According to HSE06 on r2SCAN geometries, an O atom (neighbours Ga at 1.86 Å (which has 3 O), In at 2.10 Å (6 O), In at 2.25 Å (6 O); 2.81 Å from the defect) at interstitial H (charge -1; as H on metal; nearest metals Ga at 1.6 Å, Zn at 2.9 Å, Ga at 3.2 Å, In at 3.2 Å and Ga at 3.3 Å) in InGaZnO4 with an amorphous structure (remark: such values missed their lab check; a learned potential made the glass; usually not the lowest form at this charge) has a NQCC C_Q for ¹⁷O of 5.44 MHz and an asymmetry parameter η of the electric field gradient tensor of 0.36.